Calculated properties

Formula, Symmetry, Case, Method, Remark, Result
olivine-type magnesium thioaluminate, -, (010) in-plane biaxial strain of +1.5%, PET-OMat-S+D3(BJ) (machine-learned potential), -, energy difference ΔE with respect to the unstrained lattice 3.854 meV atom⁻¹; average in-plane stress (σxx + σyy)/2 (tensile > 0) 2.189 GPa
BaZn2Sn2, P4/nmm, (001) in-plane biaxial strain of +2%, DFT-PBEsol, -, energy difference ΔE with respect to the unstrained lattice 4.453 meV atom⁻¹; average in-plane stress (σxx + σyy)/2 (tensile > 0) 1.605 GPa
Sn3SiGe4, P-43m, "+2.4% biaxial strain in the (001) plane, other dimensions held", GFN1-xTB (tight binding), -, energy difference ΔE with respect to the unstrained lattice 13.65 meV atom⁻¹; average in-plane stress (σxx + σyy)/2 (tensile > 0) 3.207 GPa
Ru4Ge3C, R3, uniaxial strain ε = +0.5% along [0001], DFT-PBE, -, energy difference ΔE with respect to the unstrained lattice 0.289 meV atom⁻¹; σ_uniaxial (tensile > 0) 1.423 GPa
Th2SbN2, I4/mmm, (001) in-plane biaxial strain of -1%, CHGNet 0.3.0 (machine-learned potential), -, energy difference ΔE with respect to the unstrained lattice 1.936 meV atom⁻¹; average in-plane stress (σxx + σyy)/2 (tensile > 0) -1.410 GPa
ZrTiO4, Cmmm, +2.4% biaxial strain in the (001) plane, rigid-ion Morse (force field), -, energy difference ΔE with respect to the unstrained lattice 18.48 meV atom⁻¹; average in-plane stress (σxx + σyy)/2 (tensile > 0) 10.26 GPa
ordered In0.5Ga0.5P, P3m1, shear strain of +5.4% between the [1-100] and [11-20] directions, DFT-PBEsol, -, energy difference ΔE with respect to the unstrained lattice 8.078 meV atom⁻¹; shear stress 2.111 GPa
ordered Ga0.75Al0.25As, P3m1, (0001) in-plane biaxial strain of +0.5%, DFT-PBEsol, -, energy difference ΔE with respect to the unstrained lattice 0.575 meV atom⁻¹; average in-plane stress (σxx + σyy)/2 (tensile > 0) 0.807 GPa
ordered Ga0.5Al0.5As, Cm, uniaxial strain ε = +0.8% along [100], GFN1-xTB (tight binding), -, energy difference ΔE with respect to the unstrained lattice 0.410 meV atom⁻¹; σ_uniaxial (tensile > 0) 0.713 GPa
Ru4Ir3, P3m1, uniaxial strain ε = -1.5% along [11-20], CHGNet 0.3.0 (machine-learned potential), -, energy difference ΔE with respect to the unstrained lattice 2.002 meV atom⁻¹; σ_uniaxial (tensile > 0) -3.020 GPa
RhCo3, Pmm2, uniaxial strain ε = +1.5% along [001], MACE-MPA-0 (machine-learned potential), -, energy difference ΔE with respect to the unstrained lattice 2.053 meV atom⁻¹; σ_uniaxial (tensile > 0) 3.628 GPa
Al3PAs2, I-4m2, +1.2% uniaxial strain along [001], GFN1-xTB (tight binding), -, energy difference ΔE with respect to the unstrained lattice 0.542 meV atom⁻¹; σ_uniaxial (tensile > 0) 0.685 GPa
WSeTe, -, "isolated sheet, uniaxial Δa/a0 = +2.25% at fixed transverse dimensions, with a the shortest lattice vector", DFT-PBEsol, -, energy difference ΔE with respect to the unstrained lattice 5.404 meV atom⁻¹; uniaxial stress as force per unit width (positive for tension) 2.304 N/m
GaAl5P3Sb3, Cm, uniaxial strain ε = +1% along [010], PET-OMat-S (machine-learned potential), -, energy difference ΔE with respect to the unstrained lattice 0.667 meV atom⁻¹; σ_uniaxial (tensile > 0) 0.828 GPa
paraelectric antimony sulfoiodide, -, uniaxial strain ε = -1.2% along [010], SevenNet-l3i5+D3(BJ) (machine-learned potential), -, energy difference ΔE with respect to the unstrained lattice 0.584 meV atom⁻¹; σ_uniaxial (tensile > 0) -0.541 GPa
Zr4Ti3N7, C2/m, "ε_biax = +2% in the (001) plane, all other strains zero", MACE-MPA-0 (machine-learned potential), -, energy difference ΔE with respect to the unstrained lattice 15.22 meV atom⁻¹; average in-plane stress (σxx + σyy)/2 (tensile > 0) 10.52 GPa
ZrWMo2N4, P-3m1, -1.2% biaxial strain in the (0001) plane, PET-OMat-S (machine-learned potential), -, energy difference ΔE with respect to the unstrained lattice 5.705 meV atom⁻¹; average in-plane stress (σxx + σyy)/2 (tensile > 0) -7.442 GPa
InGaAl2O6, Cm, +0.5% uniaxial strain along [001], PET-OMat-S (machine-learned potential), doubtful: it relaxed to a cell whose proportions differ from the given one's by over 8%, energy difference ΔE with respect to the unstrained lattice 0.137 meV atom⁻¹; σ_uniaxial (tensile > 0) 0.705 GPa
In3GaSe3S, P3m1, uniaxial strain ε = +2.4% along [11-20], PBE+D3(BJ), -, energy difference ΔE with respect to the unstrained lattice 2.872 meV atom⁻¹; σ_uniaxial (tensile > 0) 1.398 GPa
6H-silicon carbide, -, (10-10) in-plane biaxial strain of +1%, Tersoff (force field), -, energy difference ΔE with respect to the unstrained lattice 3.449 meV atom⁻¹; average in-plane stress (σxx + σyy)/2 (tensile > 0) 5.248 GPa
MnFe7B4, Cmm2, (001) in-plane biaxial strain of +2.4%, MACE-MPA-0 (machine-learned potential), -, energy difference ΔE with respect to the unstrained lattice 14.20 meV atom⁻¹; average in-plane stress (σxx + σyy)/2 (tensile > 0) 10.07 GPa
MoSeTe, -, "sheet, +2.4% uniaxial strain in its plane, at right angles to a shortest lattice vector, other dimensions held", PET-OMAD-S (machine-learned potential), -, energy difference ΔE with respect to the unstrained lattice 5.375 meV atom⁻¹; uniaxial stress as force per unit width (positive for tension) 2.125 N/m
ordered Si0.5Ge2.5N4, I-4, (001) in-plane biaxial strain of -1%, PET-OMAD-S (machine-learned potential), -, energy difference ΔE with respect to the unstrained lattice 1.708 meV atom⁻¹; average in-plane stress (σxx + σyy)/2 (tensile > 0) -2.499 GPa
Sn4As3, R-3m, uniaxial strain ε = +2.4% along [1-100], PET-MAD-S 1.6 (machine-learned potential), -, energy difference ΔE with respect to the unstrained lattice 3.035 meV atom⁻¹; σ_uniaxial (tensile > 0) 1.665 GPa
Zr3Mn8Si, P3m1, uniaxial strain ε = -1.2% along [0001], CHGNet 0.3.0 (machine-learned potential), -, energy difference ΔE with respect to the unstrained lattice 0.699 meV atom⁻¹; σ_uniaxial (tensile > 0) -1.406 GPa
ordered Ge0.25Si0.75O2, C2, (001) in-plane biaxial strain of +1%, rigid-ion Morse (force field), -, energy difference ΔE with respect to the unstrained lattice 0.324 meV atom⁻¹; average in-plane stress (σxx + σyy)/2 (tensile > 0) 0.336 GPa
WMoS4, -, "sheet, +0.75% biaxial strain in its plane", Stillinger-Weber (force field), -, energy difference ΔE with respect to the unstrained lattice 1.419 meV atom⁻¹; mean in-plane 2D stress (positive = tensile) 1.052 N/m
PdPtSn8, C222, uniaxial strain ε = +1.5% along [100], PET-MAD-S 1.6 (machine-learned potential), -, energy difference ΔE with respect to the unstrained lattice 1.171 meV atom⁻¹; σ_uniaxial (tensile > 0) 1.025 GPa
ordered Zr0.5Ti0.5Se2, I-4m2, (001) in-plane biaxial strain of +4.5%, PET-OMat-S (machine-learned potential), -, energy difference ΔE with respect to the unstrained lattice 45.60 meV atom⁻¹; average in-plane stress (σxx + σyy)/2 (tensile > 0) 5.843 GPa
scandium tantalate, Cmc21, "uniaxial strain ∥ [010]: +3%, transverse dimensions constant", DFT (r2SCAN), -, energy difference ΔE with respect to the unstrained lattice 4.691 meV atom⁻¹; σ_uniaxial (tensile > 0) 4.659 GPa
HfGeSi4N8, Pm, "+2.25% uniaxial strain along [010], other dimensions held", DFT-PBEsol, -, energy difference ΔE with respect to the unstrained lattice 7.468 meV atom⁻¹; σ_uniaxial (tensile > 0) 9.049 GPa
zinc blende ZnS, F-43m, (110) in-plane biaxial strain of +1.5%, Stillinger-Weber (force field), -, energy difference ΔE with respect to the unstrained lattice 2.619 meV atom⁻¹; average in-plane stress (σxx + σyy)/2 (tensile > 0) 1.419 GPa